Calculations on an In atom (bonded to 5 O; 3.94 Å from the defect) at an O vacancy (charge 0; the missing O was bonded to 1 In and 3 Zn; nearest metals Zn at 1.4 Å, Zn at 1.8 Å, Zn at 1.9 Å, In at 2.3 Å and Zn at 3.0 Å) in amorphous In-Zn oxide (In:Zn = 1:1) with LAK on r2SCAN geometries (remark: such values missed their lab check, which had only other elements; a learned potential made the glass) yield a quadrupole coupling constant C_Q of ¹¹⁵In of 148 MHz. Calculations on an In atom (neighbours O at 2.05, 2.06, 2.19, 2.25 and 2.31 Å; nearest metal In at 3.20 Å; 2.76 Å from the defect) at interstitial H (charge +1; as a hydroxyl; nearest metals In at 2.8 Å, In at 2.8 Å, Ga at 2.8 Å, In at 2.9 Å and Ga at 2.9 Å) in low-density amorphous structure of InGaZnO₄ at 4.75 grams per cubic centimetre with r2SCAN (remark: such values missed their lab check, which had only other elements; a learned potential made the glass) yield a quadrupole coupling constant C_Q of ¹¹⁵In of -327 MHz and a quadrupole asymmetry parameter η of 0.64.